Formula  Space group  Case  Theory  Remark  Result
GaAlO₃  Cm  -  PBE  -  V/N 10 Å^3/atom
ordered In₀.₂₅Ga₀.₂₅Sc₀.₅N  P3m1  P3m1 ordering, 10% unlike pairs  HSE06  doubtful: it includes the strain energy of another functional's geometry  total energy minus that of the P3m1 configuration in which 20% of pairs are unlike -7.700 meV/atom
ordered Si₀.₅Ge₀.₄Sn₀.₁  R3m  ε_biax = +1.6% in the (0001) plane, all other strains zero  GFN1-xTB (tight binding)  -  energy relative to the unstrained structure 5.845 meV/atom; mean in-plane stress σ_∥ (positive = tensile) 2.374 GPa
Pb2TiSnO6  Pmm2  +1.5% biaxial strain in the (001) plane, other dimensions held  PBE  -  theoretical band gap 2.0 eV